Simulation summary

compound  functional  remark  result
amorphous 62.1HfO<sub>2</sub>–20.7Y<sub>2</sub>O<sub>3</sub>–17.2Al<sub>2</sub>O<sub>3</sub> (mol%)  r2SCAN with HSE06's shift  a learned potential made the glass  calculated optical gap E<sub>opt</sub> from Tauc extrapolation 5.57 eV; RI at 633 nm 1.983
amorphous 80.2Al<sub>2</sub>O<sub>3</sub>-19.8TiO<sub>2</sub> (mol%)  r2SCAN+rVV10  a learned potential made the glass  mass density (ρ) 3.335 g/cc; E-modulus 165 GPa; avg. CN of cations 4.76; mean bond distance 1.832 Å; formation energy -3.24 eV per atom
Zr<sub>69</sub>Co<sub>22</sub>B<sub>9</sub> glass  r2SCAN  a learned potential made the glass  mass density (ρ) 6.823 g/cc; mean coordination number (MCN) 12.0; mean bond distance 2.967 Å; formation energy -0.0805 eV per atom
amorphous 73Al<sub>2</sub>O<sub>3</sub>–22Ta<sub>2</sub>O<sub>5</sub>–5Sc<sub>2</sub>O<sub>3</sub> (mol%)  r2SCAN+rVV10  a learned potential made the glass  mass density (ρ) 4.706 g/cc; E-modulus 137 GPa; avg. CN of cations 4.94; mean bond distance 1.873 Å; formation energy -3.19 eV per atom
amorphous 55.9SiO<sub>2</sub>–32.4GeO<sub>2</sub>–11.7Al<sub>2</sub>O<sub>3</sub> (mol%)  r2SCAN with HSE06's shift  a learned potential made the glass  calculated optical gap E<sub>opt</sub> from Tauc extrapolation 5.47 eV; RI at 633 nm 1.532
amorphous Si69Y31 oxide  r2SCAN with HSE06's shift  a learned potential made the glass  calculated optical gap E<sub>opt</sub> from Tauc extrapolation 6.62 eV; RI at 633 nm 1.645
amorphous Zr86Al8La6 oxide  r2SCAN+rVV10  a learned potential made the glass  mass density (ρ) 5.505 g/cc; E-modulus 139 GPa; avg. CN of cations 6.54; mean bond distance 2.145 Å; formation energy -3.65 eV per atom
amorphous 48.1In<sub>2</sub>O<sub>3</sub>–40SnO<sub>2</sub>–11.9MgO (mol%)  r2SCAN  a learned potential made the glass  static relative permittivity 14.9
amorphous 70.1ZrO<sub>2</sub>–22.1Ta<sub>2</sub>O<sub>5</sub>–7.8Sc<sub>2</sub>O<sub>3</sub> (mol%)  r2SCAN+rVV10  a learned potential made the glass  mass density (ρ) 6.272 g/cc; E-modulus 123 GPa; avg. CN of cations 6.29; mean bond distance 2.083 Å; formation energy -3.44 eV per atom
amorphous 55SnO<sub>2</sub>–29GeO<sub>2</sub>–16ZnO (mol%)  r2SCAN+rVV10  a learned potential made the glass  mass density (ρ) 5.713 g/cc; E-modulus 106 GPa; avg. CN of cations 5.22; mean bond distance 1.990 Å; formation energy -1.70 eV per atom
amorphous La49Ti32Nb19 oxide  r2SCAN+rVV10  a learned potential made the glass  mass density (ρ) 5.441 g/cc; E-modulus 91.6 GPa; avg. CN of cations 6.51; mean bond distance 2.270 Å; formation energy -3.50 eV per atom
amorphous 36.1La<sub>2</sub>O<sub>3</sub>–63.9SiO<sub>2</sub> (mol%)  r2SCAN  a learned potential made the glass  static relative permittivity 14.9
amorphous 75SnO<sub>2</sub>–21.9Al<sub>2</sub>O<sub>3</sub>–3.1In<sub>2</sub>O<sub>3</sub> (mol%)  r2SCAN  a learned potential made the glass  static relative permittivity 12.9
amorphous Ti47Ba21Zr18Nb14 oxide  r2SCAN with HSE06's shift  a learned potential made the glass  calculated optical gap E<sub>opt</sub> from Tauc extrapolation 4.36 eV; RI at 633 nm 2.161
amorphous Sn44Al32In24 oxide  r2SCAN+rVV10  a learned potential made the glass  mass density (ρ) 5.723 g/cc; E-modulus 129 GPa; avg. CN of cations 5.49; mean bond distance 2.023 Å; formation energy -2.18 eV per atom
amorphous Hf49Ge36Al15 oxide  r2SCAN  a learned potential made the glass  static relative permittivity 12.7